Simulation summary

* Tl2CaS2 (R-3m), temperature: 900, bands: hse06, carriers: holes, doping: 19: AMSET without the carriers' screening of phonons (r²SCAN's bands fitted to HSE06's, with spin-orbit coupling) polar optical phonon (POP) fraction of intrinsic hole scattering at 900 K 93 %, Fröhlich scattering rate for holes in the pristine material at 900 K 369.1 per ps, p-type Seebeck coefficient S (10¹⁹ cm⁻³, 900 K, AMSET) 333 μV K⁻¹
* ordered SnTe0.5S0.5 (Pmn2_1, orthorhombic), temperature: 900, bands: hse06, carriers: holes, doping: 19: AMSET without the carriers' screening of phonons (r²SCAN's bands fitted to HSE06's, with spin-orbit coupling) polar optical phonon (POP) fraction of intrinsic hole scattering at 900 K 81 %, Fröhlich scattering rate for holes in the pristine material at 900 K 121.7 per ps, p-type Seebeck coefficient S (10¹⁹ cm⁻³, 900 K, AMSET) 348 μV K⁻¹
* Ru2ZrSi (Fm-3m, cubic), temperature: 900, carriers: holes, doping: 19: r²SCAN polar optical phonon (POP) fraction of intrinsic hole scattering at 900 K 86 %, Fröhlich scattering rate for holes in the pristine material at 900 K 51.7 per ps, deformation potential E_def of the valence band 2.7 eV, clamped-ion permittivity ε∞ used for AMSET transport calculations 27.5, static dielectric constant used in AMSET 57.1, effective polar-optical-phonon (POP) energy 39 meV
* AgAuInGaTe3Se (P1, triclinic), temperature: 900, bands: hse06, carriers: holes, doping: 19: AMSET without the carriers' screening of phonons (r²SCAN's bands fitted to HSE06's, with spin-orbit coupling) polar optical phonon (POP) fraction of intrinsic hole scattering at 900 K 85 %, Fröhlich scattering rate for holes in the pristine material at 900 K 117.7 per ps, p-type Seebeck coefficient S (10¹⁹ cm⁻³, 900 K, AMSET) 380 μV K⁻¹